Simulation summary

formula & space group & case & theory & largest spin moment on one atom [μB] \\
\hline
EuOBr(100) surface & P4/nmm, no. 129 & 9.9 Å slab & hybrid DFT (HSE06) & 5.970 \\